Calculated properties

| compound | functional | energy difference between the n-type and p-type doping limits [eV] |
|---|---|---|
| wurtzite-derived Mg2PN3 | derived from HSE06, and from the study of doping limits (r²SCAN, against HSE06's band edges) | 3.80 |